First-principles data

compound, system, method, remark, result
H-terminated Si0.5Ge0.5(100)-(2×1) (one H per dimer atom), "SiH3Cl adsorbed, 1.22 nm² cell", r2SCAN+rVV10, not checked against measurements; one random arrangement of the alloy, molecular adsorption energy (negative if bound) -0.27 eV
clean tungsten (110) surface, "reaction Mo(PhEt)2 → C16H19Mo* + H* (by C-H scission; Mo(PhEt)2 = bis(ethylbenzene)molybdenum) at a full inhibitor layer of aniline (bound by aniline → C6H6N* + ½ H2; 2.7 per nm²), less one molecule per cell,, 1.48 nm² cell", rev-vdW-DF2//r2SCAN+rVV10, not checked against measurements; crowded by its periodic images, activation barrier (from the adsorbed state) 0.41 eV
a-HfO2 (6.7 OH/nm²), "reaction [C6H6N]* + Hf(OiPr)4 → OiPr* + [C6H6N]Hf(OiPr)3 (Hf(OiPr)4 = tetraisopropoxohafnium) at a full inhibitor layer of aniline (bound by aniline + OH* → C6H6N* + H2O; 4.2 per nm²), less one molecule per cell,, 1.19 nm² cell, gas at 10 Pa", transition-state theory on HSE06-D3(BJ)//r2SCAN+rVV10, "not checked against measurements; from a constrained structure, not a true saddle; one patch of a glass that a learned potential made; with estimated vibrations", log10 of the reaction probability per collision (250 °C) -7.7
amorphous MoO3 with 4.1 OH/nm² (model of the native oxide on Mo), "reaction O-[C6H11]* + Hf(NMe2)4 → O-Hf(NMe2)3* + [C6H11]NMe2 (Hf(NMe2)4 = tetrakis(dimethylamido)hafnium) at a full inhibitor layer of 3-hexyne (bound by hexyne + H* → C6H11*; 2.7 per nm²), less one molecule per cell,, 1.46 nm² cell, gas at 10 Pa", transition-state theory on r2SCAN+rVV10, "not checked against measurements; from a constrained structure, not a true saddle; its electronic state is in doubt; one patch of a glass that a learned potential made; with estimated vibrations", log10 of the prefactor of the reaction from the adsorbed state in s⁻¹ (250 °C) 11.8; log10 of the rate constant of the reaction from the adsorbed state in s⁻¹ (250 °C) 1.7
amorphous Si3N4 surface with 4.3 NH2 nm⁻² and 4.3 NH nm⁻², "reaction C9H22NO3Si* → C9H20O3Si + NH2* at a full inhibitor layer of (3-aminopropyl)triethoxysilane (bound by APTES → SiC9H22NO3* + H*; 1.7 per nm²), 1.16 nm² cell", r2SCAN+rVV10, its edge-sharing tetrahedra may be unusually reactive; one patch of a glass that a learned potential made; the slab has a lower form, length of the new H-N bond in the product 1.01 Å
clean distorted cubic-phase TaN(100), "reaction Ru(EtCp)(NC4H4) → Ru(NC4H4)* + EtCp* (Ru(EtCp)(NC4H4) = (ethylcyclopentadienyl)(pyrrolyl)ruthenium), 1.54 nm² cell, gas at 10 Pa", transition-state theory on r2SCAN+rVV10, this method missed its lab check on sticking probabilities; a higher saddle may lie on the way; a structure isn't fully relaxed; crowded by its periodic images; its electronic state is in doubt; the adsorbed molecule has a nearly broken bond; the ideal slab's distortion is peculiar to this cell; with estimated vibrations, log10 of the prefactor of the reaction from the adsorbed state in s⁻¹ (250 °C) 12.9; log10 of the rate constant of the reaction from the adsorbed state in s⁻¹ (250 °C) -0.5
amorphous WO3 with 4.1 OH per nm² (a model of tungsten's native oxide), "reaction C2H5O* + H2O → EtOH + OH* at a full inhibitor layer of ethanol (bound by EtOH + OH* → C2H5O* + H2O; 3.4 per nm²), 1.46 nm² cell", r2SCAN+rVV10, this method missed its lab check on layers' densities and losses; a lower path may exist; one patch of a glass that a learned potential made, activation barrier (from the adsorbed state) 1.50 eV; transition-state energy (relative to the separated reactants) 0.88 eV
clean copper (111) surface, "reaction [C3H7O]* + HfCl4 → Cl* + [C3H7O]HfCl3 at a full inhibitor layer of isopropanol (bound by iPrOH → C3H7O* + ½ H2; 3.4 per nm²), 1.48 nm² cell", r2SCAN+rVV10, not checked against measurements, reaction energy (from the separated reactants to the separated products) -0.90 eV
(0001)-oriented hexagonal La2O3 with a hydroxyl-terminated surface carrying 10.0 OH sites per nm², "reaction Ru(dmbd)(CO)3 → Ru(dmbd)(CO)2* + CO (Ru(dmbd)(CO)3 = tricarbonyl(2,3-dimethylbutadiene)ruthenium), 1.20 nm² cell, gas at 10 Pa", transition-state theory on rev-vdW-DF2//r2SCAN+rVV10, "this method missed its lab check on sticking probabilities; a lower path may exist; the slab has a lower form; the surface has many forms, and lower ones may exist", Arrhenius activation energy of the reaction from the adsorbed state (250 °C) 1.38 eV; log10 of the rate constant of the reaction from the adsorbed state in s⁻¹ (250 °C) -0.8; log10 of the reverse rate constant in s⁻¹ (250 °C) 5.6; log10 of the reaction probability per collision (250 °C) -13.6
clean molybdenum (110) surface, "reaction [O]* + Ru(tmm)(CO)3 → [O]Ru(tmm)(CO)2* + CO (Ru(tmm)(CO)3 = tricarbonyl(trimethylenemethane)ruthenium) at a full inhibitor layer of acetic acid (bound by AcOH → C2H3O* + O* + ½ H2; 3.9 per nm²), less one molecule per cell,, 1.54 nm² cell, gas at 10 Pa", transition-state theory on optB88-vdW//r2SCAN+rVV10, "not checked against measurements; from a constrained structure, not a true saddle; the top may be a constrained point on the way into the layer; with estimated vibrations", "log10 of the rate constant of the reaction from the adsorbed state in s⁻¹ (250 °C) 9.0; log10 of the reverse rate constant in s⁻¹ (250 °C) 4.7; log10 of the forward rate per site in s⁻¹, ignoring the reverse reaction (250 °C) -0.2"
clean TiN(100) surface, "reaction [C6H13S]* + Mo(CO)6 → [C6H13S]Mo(CO)5* + CO at a full inhibitor layer of hexanethiol (bound by HexSH → C6H13S* + ½ H2; 5.6 per nm²), 1.78 nm² cell", optB88-vdW//r2SCAN+rVV10, "not checked against measurements; from a constrained structure, not a true saddle; its electronic state is in doubt", activation barrier (from the adsorbed state) 6.03 eV
amorphous SiO2 with 4.1 OH per nm², "reaction [C8H17O3P]H* + MoO2Cl2 → [C8H17O3P]MoO2Cl* + HCl at a full inhibitor layer of octylphosphonic acid (bound by OctPO3H2 + OH* → PC8H18O3* + H2O; 4.1 per nm²), 1.45 nm² cell", rev-vdW-DF2//r2SCAN+rVV10, not checked against measurements; an unconfirmed saddle; one patch of a glass that a learned potential made; the slab has a lower form, transition-state energy (relative to the separated reactants) 0.58 eV; activation barrier (from the adsorbed state) 1.03 eV
bare NiAl(110), "reaction Ru(EtCp)2 → Ru(EtCp)* + EtCp* (Ru(EtCp)2 = bis(ethylcyclopentadienyl)ruthenium), 0.92 nm² cell, gas at 10 Pa", transition-state theory on rev-vdW-DF2//r2SCAN+rVV10, this method missed its lab check on sticking probabilities; a lower path may exist; crowded by its periodic images; with estimated vibrations, log10 of the rate constant of the reaction from the adsorbed state in s⁻¹ (250 °C) -4.9
bare Ru(0001), "reaction CCTBA → C12H9Co2O6* + H* (by C-H scission; CCTBA = dicobalt hexacarbonyl tert-butylacetylene) at a full inhibitor layer of aniline (bound by aniline → C6H6N* + ½ H2; 1.9 per nm²), less one molecule per cell,, 1.57 nm² cell, gas at 10 Pa", transition-state theory on optB88-vdW//r2SCAN+rVV10, not checked against measurements; with estimated vibrations, Arrhenius activation energy of the reaction from the adsorbed state (250 °C) 0.16 eV; log10 of the rate constant of the reaction from the adsorbed state in s⁻¹ (250 °C) 11.6; log10 of the reverse rate constant in s⁻¹ (250 °C) 6.4; log10 of the reaction probability per collision (250 °C) 0.0
"Si(100)-(2×1), with one H on each dimer atom, carrying the product of Si-H* + Mo(NMe2)4 → Si-Mo(NMe2)3* + HNMe2", "reaction Mo(NMe2)3* + H2 → MoH(NMe2)2* + HNMe2, 1.18 nm² cell, gas at 10 Pa", transition-state theory on rev-vdW-DF2//r2SCAN+rVV10, not checked against measurements; a lower path may exist; the precursor's own reaction is doubtful, Arrhenius activation energy of the reaction from the adsorbed state (250 °C) 1.08 eV; log10 of the rate constant of the reaction from the adsorbed state in s⁻¹ (250 °C) 3.4; log10 of the reverse rate constant in s⁻¹ (250 °C) 9.0; log10 of the reaction probability per collision (250 °C) -11.1
wurtzite CoO(0001) with 5.7 bridging OH per nm² (a model of native cobalt oxide), "reaction Ru(tmm)(CO)3 → Ru(tmm)(CO)2* + CO (Ru(tmm)(CO)3 = tricarbonyl(trimethylenemethane)ruthenium) at a full inhibitor layer of butanethiol (bound by BuSH + OH* → C4H9S* + H2O; 5.7 per nm²), less one molecule per cell,, 1.40 nm² cell", rev-vdW-DF2//r2SCAN+rVV10, not checked against measurements; other bonds change too; this method nearly closes the oxide's gap, reaction energy (from the separated reactants to the adsorbed products) 1.82 eV; reaction energy (from the separated reactants to the separated products) 2.01 eV